In<sub>3</sub>P<sub>2</sub>As (P6<sub>3</sub>mc) by r2SCAN meta-GGA → directionally averaged hole effective mass (harmonic mean) 0.143 m_e